| Formula | System | Method | Shortest F–Se bond length, q = -1 [Å] |
|---|---|---|---|
| 2H-WSe2 | F interstitial | DD-RSH-CAM | 2.55 |